When Y$_{5}$Se$_{7}$ (space group C2/m) is calculated with r2SCAN+rVV10, the wavelength of the reflectance dip is 700 nm and the reflectance at the dip is 15 %.
When HoCuPb (space group P6$_{3}$/mmc) is calculated with r²SCAN, the wavelength of the reflectance dip is 470 nm and the reflectance at the dip is 40 %.